Computed values

B (#5), spin-unpolarized by r2SCAN -> density 2.53 g/cm³, cohesive energy 5.80 eV/atom, states at Fermi level 0.122 per eV per atom [experimental value: B (phase not stated): cohesive energy = 135 kcal/mol (heat of atomisation); B (β, R-3m): density = 2.34 g/cm³ (single crystal, 293 K)]